First-principles data

[rev-vdW-DF2] otherwise H-covered Si(110), band of the Si-H stretch of SiH bonded to three Si (one mode per cell) at the reacting site after the step GeH4(g) → GeH3* + H* (at two bonded surface atoms (bare Si and bare Si)), 1.3 nm² cell (remark: the product may have lower forms): avg. bond length (stretching bonds) = 1.509 Å
[r2SCAN+rVV10] α-cristobalite SiO₂(101) with a single-silanol density of 4.9 nm⁻², band of the antisymmetric Mo-Cl stretch of Cl bonded to Mo (one mode per cell) at the reacting site after the step O-MoCl4* + NH3 → O-MoCl3(NH2)* + HCl (earlier: MoCl5 binds at O-H and loses Cl as HCl), 1.6 nm² cell (remark: the product may have lower forms): avg. bond length (stretching bonds) = 2.279 Å, axial component of the bond's Cartesian interatomic force constant = 12.7 eV/Å²